Calculations on ordered In0.2Al0.8P [R3m] with HSE yield a theoretical energy gap of 1.8 eV.